DFT results

When monoclinic KSiHSe (space group C2/m) is calculated with r²SCAN, the magnetic moment per atom is 0.00 μB/atom.